Within DFT-LDA, ScAlN2 (space group C2/m, #12) (remark: doubtful: it includes the strain energy of another functional's geometry) is found to have a relative energy vs. Cm ordering of -17.51 meV per atom.